{"compound": "Cd2SSe", "space_group": "P3m1, trigonal", "method": "HSE06@PBE", "calculated smallest direct gap [eV]": 1.582}